Hf5Ga3/GaN(0001) stack by r2SCAN with HSE06 band edges (remark: this method failed its lab check) -> φBn 0.66 eV, φBp 2.49 eV
F-43m CdSe(110) on I-42d AgAlTe2(110), fit 3 by r2SCAN+rVV10 (remark: this method missed its lab check) -> valence band offset of CdSe with respect to AgAlTe2 -0.75 eV, conduction band offset of CdSe with respect to AgAlTe2 -1.41 eV
P63/mmc V2AlC(0001)/C2/c Bi2Ti4O11(201) by r2SCAN+rVV10 with HSE06 band edges (remark: this method failed a lab check: a barrier's change between two metals on one substrate) -> φBn 0.37 eV, φBp 3.19 eV
Pb(111) bonded to V-terminated V2AlC(0001) by r2SCAN+rVV10 -> work of interfacial separation per unit area 2.74 J/m^2, work of adhesion (capped at twice the metal surface energy) 0.93 J/m^2, contact angle θ 0 degrees, interfacial separation 2.35 Å
Pd(001) bonded to TaSi2(11−21) by r2SCAN+rVV10 (remark: this method failed its lab check) -> work of interfacial separation per unit area 4.43 J/m^2, work of adhesion (capped at twice the metal surface energy) 4.20 J/m^2, contact angle θ 0 degrees
a-ZrO2 with a Mo3Cr metal gate by DFT-r2SCAN (remark: a learned potential made the glass; this method failed a lab check: effective work function on HfO₂) -> gate electrode EWF 4.062 eV
a-Ti0.7Y0.3O1.85/GaN gate stack by r2SCAN with hybrid band edges (remark: a learned potential made the glass) -> hole injection barrier 0.897 eV
Cmcm TaB(111) on P3121 Te(10-10) by r2SCAN+rVV10 -> minimum interfacial distance 2.26 Å, dipole-induced potential shift at the interface -0.21 eV